DFT results

reaction TiCp(NH)Cl* → TiCp(NH)* + Cl* on N/Ti-terminated TiN(100) by rev-vdW-DF2 => breaking Ti-Cl bond distance at the TS 3.43 Å, absolute value of the transition-state imaginary frequency, frozen slab 64 cm-1, net Bader charge of the adsorbate at the transition state -0.65 e, E_ZPE(TS) − E_ZPE(IS) -0.03 eV